First-principles data

silicon monotelluride (SiTe) in #216 by r2SCAN-L => density of states within about 0.2 eV of the Fermi energy 0.446 states/eV per atom, average vF 4.772 10⁵ m/s
VCu in #65 by PBEsol => density of states within about 0.2 eV of the Fermi energy 1.096 states/eV per atom, average vF 2.723 10⁵ m/s, orientationally averaged unscreened plasma frequency 4.952 eV, ρ0λ averaged over transport directions 6.868 10⁻¹⁶ Ω m²
YScAg₄ in #65 by HSE06 => density of states within about 0.2 eV of the Fermi energy 0.333 states/eV per atom
AuSb in #139 by LAK => density of states within about 0.2 eV of the Fermi energy 0.426 states/eV per atom, average vF 10.57 10⁵ m/s